the reaction CH3OH* → CH3* + OH* on Ru(10-15) precovered with 5.9 C2H5 per nm², 1.35 nm² cell by r2SCAN+rVV10//rev-vdW-DF2 (remark: the same calculation in rev-vdW-DF2 missed its lab check on clean surfaces' barriers; the layer rearranges into a higher form than its reference, and a lower one may exist; the layer rearranges into a lower form than its reference; the layer has a lower arrangement that the search missed; the search may have missed a lower arrangement of the layer) -> activation energy of the reverse reaction from the separately adsorbed products 1.96 eV
the reaction SiH3Cl* → SiH3* + Cl* on Si-terminated tetragonal WSi2(112) precovered with 14.5 Si per nm², 1.24 nm² cell by rev-vdW-DF2 (remark: this method missed its lab check on clean surfaces' barriers; the surface itself rearranges; the search may have missed a lower arrangement of the layer) -> activation energy of the reverse reaction from the separately adsorbed products 1.85 eV
splitting of surface-bound SiH4 into adsorbed SiH3 and one hydrogen adatom on the silicon-terminated (110) face of Mo3Si precovered with 17.7 fluorine atoms per square nanometer, in-plane cell area 1.35 nm² by RPBE//rev-vdW-DF2 (remark: the surface itself rearranges; the layer rearranges into a higher form than its reference, and a lower one may exist; the barrier may be too high, as the path starts above the reactants' lowest state) -> activation energy of the reverse reaction from the separately adsorbed products 0.81 eV
H2O2* → OOH* + H* on Ir(111) already carrying 2.9 × 10¹⁴ CH2CHCH2/cm², in-plane cell area 1.03 nm² by RPBE//rev-vdW-DF2 (remark: an adsorbed state may be short-lived) -> activation energy of the reverse reaction from the separately adsorbed products 0.78 eV
surface reaction N2O* → N2* + O* over Mo(110) in the presence of 2.3 adsorbed acac groups per nm², 1.75 nm² cell, acac: acetylacetonate by r2SCAN+rVV10//rev-vdW-DF2 (remark: the same calculation in rev-vdW-DF2 missed its lab check on clean surfaces' barriers; the layer rearranges into a higher form than its reference, and a lower one may exist; the layer has a lower arrangement that the search missed) -> activation energy of the reverse reaction from the separately adsorbed products 3.39 eV
the reaction HCl* → Cl* + H* on Ni/Si-terminated NiSi(111) precovered with 6.9 Cl per nm², 1.16 nm² cell by RPBE//rev-vdW-DF2 (remark: the layer rearranges into a higher form than its reference, and a lower one may exist) -> activation energy of the reverse reaction from the separately adsorbed products 1.12 eV